Computed values

| Crystal | Case | Method | Remark | C_Q(¹¹⁵In) [MHz] |
|---|---|---|---|---|
| amorphous InGaZnO4 | In atom (bonded to 5 O; 3.21 Å from the defect) at interstitial H (charge +1; as a hydroxyl; nearest metals In at 2.4 Å, In at 2.7 Å, Zn at 2.8 Å, Ga at 2.8 Å and In at 2.9 Å) | LAK on r2SCAN geometries | such values missed their lab check, which had only other elements; a learned potential made the glass | -206 |